{"compound": "TaHfN", "space_group": "No. 129", "method": "PET-OMAD-S (machine-learned potential)", "lowest q = 0 optical phonon frequency ν_opt (minus sign if imaginary) [cm^-1]": 65.77}
{"compound": "Ba2Zr2N3F3", "space_group": "No. 115", "method": "PET-MAD-S 1.6+D3(BJ) (machine-learned potential)", "lowest q = 0 optical phonon frequency ν_opt (minus sign if imaginary) [cm^-1]": 15.53}
{"compound": "NiAs-type AuSn", "system": "-1.5% biaxial strain in the (11-20) plane", "method": "PET-MAD-S 1.6 (machine-learned potential)", "lowest q = 0 optical phonon frequency ν_opt (minus sign if imaginary) [cm^-1]": 42.47}
{"compound": "In6ClBr5", "space_group": "No. 12", "method": "SevenNet-l3i5 (machine-learned potential)", "lowest q = 0 optical phonon frequency ν_opt (minus sign if imaginary) [cm^-1]": -47.13}
{"compound": "Co2Pt2PdNi", "space_group": "C2/m", "method": "EAM (force field)", "lowest q = 0 optical phonon frequency ν_opt (minus sign if imaginary) [cm^-1]": 81.60}
{"compound": "wurtzite indium monoantimonide", "system": "-1% biaxial strain in the (10-10) plane", "method": "DFT (PBE)", "lowest q = 0 optical phonon frequency ν_opt (minus sign if imaginary) [cm^-1]": 25.23}
{"compound": "LaScS3", "space_group": "No. 156", "method": "SevenNet-l3i5 (machine-learned potential)", "remark": "doubtful: it relaxed to a cell whose proportions differ from the given one's by over 8%", "lowest q = 0 optical phonon frequency ν_opt (minus sign if imaginary) [cm^-1]": 68.19}
{"compound": "silver monohydride", "space_group": "No. 186", "method": "DFT (PBEsol)", "lowest q = 0 optical phonon frequency ν_opt (minus sign if imaginary) [cm^-1]": 56.34, "mean high-frequency relative permittivity": 10.77, "zero-frequency electronic refractive index (directional average)": 3.281}
{"compound": "rock-salt ZrN", "space_group": "Fm-3m", "system": "+3% biaxial strain in the (001) plane", "method": "DFT (PBE)", "lowest q = 0 optical phonon frequency ν_opt (minus sign if imaginary) [cm^-1]": 398.4}
{"compound": "NaLuSe2", "space_group": "No. 166", "system": "on the lattice of NaLuS2", "method": "PET-MAD-S 1.6 (machine-learned potential)", "lowest q = 0 optical phonon frequency ν_opt (minus sign if imaginary) [cm^-1]": 131.5}
{"compound": "Pb2SnTiO6", "space_group": "No. 25", "method": "MACE-MPA-0 (machine-learned potential)", "lowest q = 0 optical phonon frequency ν_opt (minus sign if imaginary) [cm^-1]": -40.92}
{"compound": "Ti7PdSi8", "space_group": "No. 6", "method": "MACE-MPA-0 (machine-learned potential)", "lowest q = 0 optical phonon frequency ν_opt (minus sign if imaginary) [cm^-1]": 61.55}
{"compound": "gallium(III) antimonide", "system": "+3% uniaxial strain along [110], other dimensions held", "method": "DFT (PBE)", "lowest q = 0 optical phonon frequency ν_opt (minus sign if imaginary) [cm^-1]": 198.7}
{"compound": "wurtzite CuCl", "space_group": "P63mc", "system": "-2% uniaxial strain along [1-100]", "method": "PET-OMat-S+D3(BJ) (machine-learned potential)", "lowest q = 0 optical phonon frequency ν_opt (minus sign if imaginary) [cm^-1]": 25.50}
{"compound": "ordered Sn0.25Si0.75", "space_group": "No. 160", "system": "on the lattice of GeSi3", "method": "DFT (PBE)", "lowest q = 0 optical phonon frequency ν_opt (minus sign if imaginary) [cm^-1]": 54.72}
{"compound": "Ca2Ti2MnO8", "space_group": "No. 12", "system": "-1% biaxial strain in the (001) plane", "method": "DFT (PBEsol)", "lowest q = 0 optical phonon frequency ν_opt (minus sign if imaginary) [cm^-1]": 110.3}
{"compound": "wurtzite SiGe", "space_group": "P63mc", "system": "-2.4% uniaxial strain along [11-20]", "method": "Tersoff (force field)", "lowest q = 0 optical phonon frequency ν_opt (minus sign if imaginary) [cm^-1]": 126.6}
{"compound": "HgTiCO", "space_group": "No. 156", "system": "on the lattice of HgZrCO", "method": "DFT (PBEsol)", "lowest q = 0 optical phonon frequency ν_opt (minus sign if imaginary) [cm^-1]": -62.23}
{"compound": "ordered In0.875Ga0.125As0.75Sb0.25", "space_group": "No. 6", "method": "PET-OMat-S (machine-learned potential)", "lowest q = 0 optical phonon frequency ν_opt (minus sign if imaginary) [cm^-1]": 36.46}
{"compound": "Mg2CdZnS4", "space_group": "C2/m", "method": "DFT (PBEsol)", "lowest q = 0 optical phonon frequency ν_opt (minus sign if imaginary) [cm^-1]": 75.82}
{"compound": "NaCuF2", "space_group": "No. 123", "method": "SevenNet-l3i5 (machine-learned potential)", "lowest q = 0 optical phonon frequency ν_opt (minus sign if imaginary) [cm^-1]": 93.45}
{"compound": "ScTeCl", "system": "free-standing 2D crystal, +2% biaxial strain in its plane", "method": "PET-MAD-S 1.6 (machine-learned potential)", "lowest q = 0 optical phonon frequency ν_opt (minus sign if imaginary) [cm^-1]": 119.7}
{"compound": "InAl2Sb3", "space_group": "I-4m2", "method": "PET-MAD-S 1.6+D3(BJ) (machine-learned potential)", "lowest q = 0 optical phonon frequency ν_opt (minus sign if imaginary) [cm^-1]": 45.43}
{"compound": "TiGeO4", "space_group": "F-43m", "system": "at 1.5 GPa", "method": "DFT (PBEsol)", "lowest q = 0 optical phonon frequency ν_opt (minus sign if imaginary) [cm^-1]": -88.75}
{"compound": "ilmenite cadmium metatitanate", "space_group": "No. 148", "system": "+2% biaxial strain in the (0001) plane, other dimensions held", "method": "DFT (PBEsol)", "lowest q = 0 optical phonon frequency ν_opt (minus sign if imaginary) [cm^-1]": 104.6, "mean high-frequency relative permittivity": 5.826, "zero-frequency electronic refractive index (directional average)": 2.414, "n_e − n_o": -0.188}
{"compound": "tantalum disilicide", "space_group": "No. 139", "method": "DFT (PBEsol)", "lowest q = 0 optical phonon frequency ν_opt (minus sign if imaginary) [cm^-1]": 269.6}
{"compound": "CdZnO2", "space_group": "P3m1", "system": "-3% uniaxial strain along [0001], other dimensions held", "method": "SevenNet-l3i5 (machine-learned potential)", "lowest q = 0 optical phonon frequency ν_opt (minus sign if imaginary) [cm^-1]": 31.95}
{"compound": "ordered Sc0.75In0.25N", "space_group": "No. 166", "method": "DFT (PBEsol)", "lowest q = 0 optical phonon frequency ν_opt (minus sign if imaginary) [cm^-1]": 109.4, "mean high-frequency relative permittivity": 10.03}
{"compound": "CrPb2O5", "space_group": "No. 12", "experiment": "refractive index 2.34 (phoenicochroite, single crystal, at 589 nm, least principal value)", "method": "DFT (PBEsol)", "lowest q = 0 optical phonon frequency ν_opt (minus sign if imaginary) [cm^-1]": 31.86, "mean high-frequency relative permittivity": 5.462, "zero-frequency electronic refractive index (directional average)": 2.337}
{"compound": "ZrSn3S8", "space_group": "No. 166", "system": "-0.75% biaxial strain in the (0001) plane", "method": "DFT (PBE)", "lowest q = 0 optical phonon frequency ν_opt (minus sign if imaginary) [cm^-1]": -26.35}
{"compound": "ordered Hg0.25Zn0.75S0.5Se0.5", "space_group": "No. 25", "method": "Stillinger-Weber (force field)", "lowest q = 0 optical phonon frequency ν_opt (minus sign if imaginary) [cm^-1]": 63.14}
{"compound": "MoSnSi", "space_group": "No. 153", "method": "DFT (PBEsol)", "lowest q = 0 optical phonon frequency ν_opt (minus sign if imaginary) [cm^-1]": 110.5}